First-principles data

1. Au4In3Sb (space group I4/mmm), Ag atom occupying an In lattice site (AgIn) (site 1 of 2), 1 in 12: r²SCAN+SOC (remark: doubtful) density of states within about 0.4 eV of the Fermi level 0.321 states/eV per atom
2. Ca2MnNi3As4 (space group C222), Sc atom occupying a Ca lattice site (ScCa), 1 in 6: DFT-LDA density of states within about 0.4 eV of the Fermi level 0.479 states/eV per atom, spin polarisation near the Fermi level -1.04 %, net spin moment of the cell 10.91 μB, largest spin moment on one atom 3.745 μB
3. fluorite-type PtSn2 (space group Fm-3m), Sb atom occupying a Pt lattice site (SbPt), 1 in 8: WC (remark: doubtful) density of states within about 0.4 eV of the Fermi level 0.502 states/eV per atom
4. TaMo2RuGe8 (space group Pm), neutral B in an interstitial position (B(i)), 24-atom cell: HSE density of states within about 0.4 eV of the Fermi level 0.207 states/eV per atom
5. GdCoC (space group P4_2/mmc): optB86b-vdW+U density of states within about 0.4 eV of the Fermi level 0.721 states/eV per atom, spin polarisation near the Fermi level 17.49 %, largest spin moment on one atom 6.889 μB
6. Ag2Cu (space group P4/mmm): OFR2 density of states within about 0.4 eV of the Fermi level 0.277 states/eV per atom
7. MnFe4Pt4Ni (space group P4mm): WC (remark: not the ground state) density of states within about 0.4 eV of the Fermi level 0.790 states/eV per atom, spin polarisation near the Fermi level -44.01 %, largest spin moment on one atom 3.512 μB
8. ZrGa2-type TiAl2, Ru atom occupying an Al lattice site (RuAl) (site 1 of 3), 1 in 24: HSE density of states within about 0.4 eV of the Fermi level 0.397 states/eV per atom
9. La2Sc2Ge2N (space group I4/mmm), neutral Ge-on-Sc antisite (GeSc), 35-atom cell: r²SCAN+SOC density of states within about 0.4 eV of the Fermi level 0.553 states/eV per atom
10. rock-salt YS (space group Fm-3m): DFT-LDA density of states within about 0.4 eV of the Fermi level 0.469 states/eV per atom
11. La2Rh4AgSb3 (space group P-4m2), Y atom occupying a La lattice site (YLa), 1 in 8: r²SCAN+rVV10 density of states within about 0.4 eV of the Fermi level 0.557 states/eV per atom
12. Y6GaSn2 (space group P-62m): DFT-LDA density of states within about 0.4 eV of the Fermi level 1.385 states/eV per atom
13. Hf2Ag5Au3 (space group Amm2): r²SCAN density of states within about 0.4 eV of the Fermi level 0.481 states/eV per atom, energy of mixing from HfAu4 and HfAg4 in the I4/mmm structure -5.783 meV/atom
14. TiTaIr2 (space group P4/mmm): r²SCAN+D3(BJ) density of states within about 0.4 eV of the Fermi level 0.513 states/eV per atom
15. TaW2Mo4 (space group I4mm), neutral Ta-on-W antisite (TaW) (8-fold site), 35-atom cell: HSE density of states within about 0.4 eV of the Fermi level 0.328 states/eV per atom
16. Si8Ge5CSn2 (space group Pm): r²SCAN density of states within about 0.4 eV of the Fermi level 0.104 states/eV per atom, energy of mixing from Si4C3Sn and Si4Ge3Sn in the R3m structure 118.6 meV/atom
17. GaB4P5 (space group R3m), Sn atom occupying a Ga lattice site (SnGa), 1 in 4: GGA-PBEsol density of states within about 0.4 eV of the Fermi level 0.166 states/eV per atom
18. Ti3SnN (space group Cmcm), neutral Sn vacancy (VSn), 30-atom cell: TASK density of states within about 0.4 eV of the Fermi level 0.618 states/eV per atom
19. ScMnNi4 (space group F-43m): GGA-PBEsol density of states within about 0.4 eV of the Fermi level 0.865 states/eV per atom, spin polarisation near the Fermi level -31.18 %, largest spin moment on one atom 3.800 μB
20. Y5Sc4In4 (space group P-1): r²SCAN density of states within about 0.4 eV of the Fermi level 0.980 states/eV per atom
21. Ta4WSe10, 2D sheet: rMS-RPBEl density of states within about 0.4 eV of the Fermi level 0.445 states/eV per atom
22. luzonite (Cu3AsS4), N atom occupying a S lattice site (NS), 1 in 16: HSE density of states within about 0.4 eV of the Fermi level 0.252 states/eV per atom
23. Cr2TiNbN4 (space group P1): r²SCAN density of states within about 0.4 eV of the Fermi level 0.275 states/eV per atom, largest spin moment on one atom 2.607 μB
24. VB3 (space group R-3m): r²SCAN density of states within about 0.4 eV of the Fermi level 0.197 states/eV per atom